1. Y4Sc3Pd4 [Cmc21]: r²SCAN shear elastic modulus 14 GPa, tensile modulus 39 GPa
2. Ca₇Mg₁₆BeF₄₈ [Cm]: r2SCAN0 E_form -4.0 eV per atom